DFT results

crystal; symmetry; functional; remark; result
HgPAs; R3m; PET-OMat-S (machine-learned potential); doubtful: it relaxed to a cell whose proportions differ from the given one's by over 8%; "shear modulus (Hill average) 10.12 GPa; Young's modulus (Hill average) 24.92 GPa; elastic constant C11 74.68 GPa; elastic constant C12 15.61 GPa; elastic constant C13 -0.21 GPa; elastic constant C33 12.18 GPa"
InGaAl3N5; Imm2; DFT (PBEsol); doubtful; hole mass (harmonic mean over directions) 0.561 m_e